Calculated properties

When Mg1 Pr1 Sn1 (I4/mmm) is calculated with r²SCAN, the average interband ε₂ between 800 and 2500 nm is 21.
We ran r²SCAN on Au1 Pt5 Zn2 (Pbam) and found that its average interband ε₂ between 800 and 2500 nm is 40.
We ran r²SCAN on BaRhGa3 (Imma) and found that its average interband ε₂ between 800 and 2500 nm is 26.
When In1 Sb2 Te4 (Cmcm) is calculated with r2SCAN+rVV10, the average interband ε₂ between 800 and 2500 nm is 42.
When Fe1 Mo1 Ni6 (P4/mmm) is calculated with r²SCAN, the average interband ε₂ between 800 and 2500 nm is 57.
When La2Ir3Ge5 (Ibam) is calculated with r²SCAN, the average interband ε₂ between 800 and 2500 nm is 28.
When Rh2 Ru1 Ti3 (P4/mmm) is calculated with r²SCAN, the average interband ε₂ between 800 and 2500 nm is 27.
We ran r²SCAN on V3MoMn2 (P4/mmm) and found that its average interband ε₂ between 800 and 2500 nm is 45.
We ran r²SCAN on Cu10 Ni2 Y1 (Fmmm) and found that its average interband ε₂ between 800 and 2500 nm is 47.
We ran r²SCAN on Rh4 Si1 Zn3 (I4/mmm) and found that its average interband ε₂ between 800 and 2500 nm is 15.
We ran r²SCAN on Mg1 P1 Rh1 (P-62m) and found that its average interband ε₂ between 800 and 2500 nm is 13.
When Sc2PtAs (Amm2) is calculated with r²SCAN, the average interband ε₂ between 800 and 2500 nm is 15.
We ran r²SCAN on Sc3CoGa3Sn2 (P-62m) and found that its average interband ε₂ between 800 and 2500 nm is 18.
We ran r²SCAN on Au4 Cu3 Pt1 (C2/m) and found that its average interband ε₂ between 800 and 2500 nm is 34.
We ran r²SCAN on Mg1 Pd12 Y3 (P4/mmm) and found that its average interband ε₂ between 800 and 2500 nm is 16.
When As1 Sb2 Sc4 Te1 (P2/m) is calculated with r²SCAN, the average interband ε₂ between 800 and 2500 nm is 8.8.
When Fe4 Pt5 (I4/mmm) is calculated with r²SCAN, the average interband ε₂ between 800 and 2500 nm is 37.
We ran r²SCAN on Ca6 Pt1 Sr2 (Fm-3m) and found that its average interband ε₂ between 800 and 2500 nm is 27.
We ran r²SCAN on Cu1 Mg6 Pd10 (P-31m) and found that its average interband ε₂ between 800 and 2500 nm is 32.
We ran r²SCAN on Ga1 Sb3 Ti2 (P-4m2) and found that its average interband ε₂ between 800 and 2500 nm is 21.
We ran r²SCAN on Ge1 Rh1 Ta1 (Pnma) and found that its average interband ε₂ between 800 and 2500 nm is 37.
When La2ZrIr4Ge3 (P-4m2) is calculated with r²SCAN, the average interband ε₂ between 800 and 2500 nm is 25.
When Au1 Ge2 La1 Ni1 (P4/nmm) is calculated with r²SCAN, the average interband ε₂ between 800 and 2500 nm is 25.
When YbOs2Si2 (I4/mmm) is calculated with r²SCAN, the average interband ε₂ between 800 and 2500 nm is 31.